Computed values

Within DD-PBE0 on HSE06 geometries, Hf on Ga's site in zinc-blende GaP (space group F-43m) (charge 0, spin 1/2, about D2 symmetry, nucleus: P with 4 Ga at 2.35 to 2.36 Å, 5.97 Å from the atom with the most spin, mean of 4 alike) (remark: the isotropic part lacks core polarization) is found to have an isotropic component of the phosphorus-31 hyperfine tensor of 7.48 MHz and an anisotropic part of the ³¹P hyperfine tensor, (A∥ − a_iso)/2 of 0.77 MHz.